DFT results

Within r2SCAN, monoclinic As4BCs6Ga [C2, #5] is found to have an average volume per atom of 42.7 A^3/atom. tetragonal PdRh2Sn [I4/mmm, #139] was studied in PET-OMAD-S (machine-learned potential), where its average volume per atom equals 15.1 A^3/atom.